Calculated properties

Q: What does GGA-PBEsol give for the Br_{Te} defect (site 4 of 4) in ordered Hg0.25Zn0.75Te in R3m, #160 (1 in 16)?
A: The calculated gap between filled and empty levels is 0.000 eV.

Q: What does optB86b-vdW give for a neutral Pb-on-Sn antisite (next to 6 S) in Pb3SnS3Se in Cm (48-atom cell)?
A: The calculated gap between filled and empty levels is 0.035 eV.